DFT results

clean Mo(110) surface, surface Mo atom (bonded to 10 Mo, and to O of the adsorbate; 0.1 Å above the adsorbate-free surface's top heavy atom; one of 2 alike) beside intact adsorbed BuPO3H2, coverage 0.65 per nm² by RPBE ΔSCF on r2SCAN+rVV10 geometries (remark: its lab check passed, but had no case like this) → BE(Mo 3d5/2) relative to the Fermi edge with single-line experimental calibration 227.76 eV, XPS chemical shift of Mo 3d5/2 from the substrate component -0.14 eV